formula & space group & case & theory & remark & result \\
\hline
gaseous TaF & - & name: tantalum monofluoride & ωB97X-D3(BJ) & - & distance between the tantalum and fluorine atoms 1.824 Å \\
hydroxylated (-111) surface of monoclinic ZrO2 with 4.5 bridging OH groups per nm² & - & band of the bend of OH bonded to two Zr (the lower in wavenumber of 2 such; one mode per cell) at the reacting site before the step O-H* + MoO2Cl2 → O-MoO2Cl* + HCl, in-plane cell area of 1.3 nm² & DFT (PBEsol) & not checked against measurements; rough, from few k-points & in-plane IR intensity per cell (x + y) 27 km/mol \\
bcc Mo(110) / W-terminated W5Si3-type W5Si3(110) junction & - & bottom-to-top order, 18:4 surface-cell match, maximum strain 2.3%, 7° twist between close-packed rows of successive crystals & PBEsol + Landauer transport & the same calculation in r2SCAN missed its lab check on sharp joins of pure metals; an idealized interface; may not be converged & resistance-area product 2.60 fΩ m²; mean electron reflection probability for incidence from the lower Mo 78.9 %; average reflection probability of electrons arriving from the overlying W5Si3 50.3 %; ballistic Landauer conductance per unit area 0.2481 ×10¹⁵ S/m² \\
diamond cubic Si & Fd-3m & N substitutional (N_Si), relaxed off-site N configuration, -1 charge state & r2SCAN meta-GGA & - & d(N–Si) for the 3 closest Si neighboring N or its starting site 1.82 Å; k_stretch(N–Si) for the 3 nearest Si neighbouring N or its starting site 9.5 eV/Å²; interatomic distance between N and the 4th nearest of the silicon atoms neighboring it or its starting position 3.10 Å; stretching constant k(N–Si) for the 4th nearest Si among atoms neighboring N or its starting site 1.4 eV/Å² \\
bare Si0.5Ge0.5(100), with buckled dimers (p(2×2)) & - & C atom (bonded to H and 2 C; one of 3 alike) of intact adsorbed pyridine, coverage 0.82 per nm² & HSE06 ΔSCF on r²SCAN+rVV10 geometries & one random arrangement of the alloy; less sure, as electrons probably drifted into a level that the hole pulls down & C 1s XPS peak position on a binding-energy scale zeroed at the adsorbate-free surface's vacuum level and calibrated with one measured line 290.58 eV \\
gas-phase reaction Ni(Me-amd)2 → Ni(Me-amd)(CH3) + CH3NCNCH3 & - & Me-amd: N,N'-dimethylacetamidinate & transition-state theory on r²SCAN-D4//PBE0-D3(BJ) with Lindemann falloff & the same calculation in ωB97M-V missed its lab check on main-group rates; the saddle lies below the separated products; a ground state's spin is unsure; a bond opens before this saddle, over an unknown barrier; the products need a change of spin & lg(k_upper / s⁻¹) at 300 °C, 100 Pa of N2 -3.7 \\
gaseous TaI3 & - & name: tantalum triiodide & r²SCAN-D4//ωB97X-D3(BJ) & not checked against measurements; a ground state's spin is unsure; probably a little low, as the bonds to iodine come out too short & electron affinity at the fixed neutral geometry 1.68 eV \\
a-InZnO (In:Zn = 1:1) & - & O atom (bonded to 4 In at 2.14 to 2.36 Å), pristine, quenched model 1 & r²SCAN with semicore states & such values missed their lab check; a learned potential made the glass & oxygen-17 quadrupolar coupling C_Q 2.76 MHz \\
ZrSiO4 & I4_1/amd & O vacancy defect (Vac_O), charge -1, spin 1/2, about Cs symmetry, nucleus: Si with 3 O at 1.68 to 1.69 Å, 3.25 Å from the atom with the most spin & r²SCAN on HSE06 geometries & the isotropic part lacks core polarization & ²⁹Si Fermi contact term 47.3 MHz; anisotropic part b of the silicon-29 hyperfine interaction (where A∥ = a + 2b) -3.25 MHz \\
amorphous TiO2 with 4.1 OH/nm² & - & reaction C4H10O3P* + H2O → BuPO3H2 + OH* at a full inhibitor layer of butylphosphonic acid (bound by BuPO3H2 + OH* → PC4H10O3* + H2O; 3.4 per nm²), A = 1.46 nm² per cell & ωB97M-V//r²SCAN+rVV10 & r2SCAN+rVV10 missed its lab check on layers' densities and losses; one patch of a glass that a learned potential made & reaction energy from the separated reactants to the adsorbed products 1.15 eV; energy of the separated products relative to the separated reactants 1.67 eV; energy of desorption of the volatile product 0.52 eV \\
ordered Hf0.5Zr0.5O2 & Pc & complex of N incorporated on the O sublattice and an O vacancy defect (N_O–Vac_O), polar orthorhombic phase, Hf and Zr in alternate (001) planes, charge +3, on the O site with 2 Hf at 2.04 to 2.14 Å and 1 Zr at 2.17 Å and the O site with 2 Zr at 2.03 to 2.16 Å and 1 Hf at 2.13 Å, atom: Hf with 5 O at 2.05 to 2.10 Å and 1 N at 2.17 Å, 2.2 Å from the defect & r²SCAN ΔSCF & such values missed their lab check, which had only other elements; the frozen core may make Hf's shifts 10 to 20% too large & Hf 4f core-electron binding energy shift (ΔCEBE) relative to the pristine lattice 0.27 eV; initial-state component of the hafnium 4f XPS chemical shift, referenced to the defect-free host 0.32 eV; screening contribution to the Hf 4f binding-energy shift with respect to the pristine crystal -0.05 eV \\
rhombohedral perovskite LaAlO3 & - & La vacancy defect (Vac_La), most favourable atomic arrangement for each defect charge & DD-r²SCAN & not checked against measurements & (3−/2−) triple acceptor level above the valence band 1.25 eV \\